{"formula": "atomic C coadsorbed with 6.0 preadsorbed N atoms per nm² on Rh(111)", "case": "1.01 nm² surface supercell", "xc": "rev-vdW-DF2", "remark": "the layer has a lower arrangement that the search missed", "shortest adsorbate-to-substrate C–Rh bond distance [Å]": 1.83}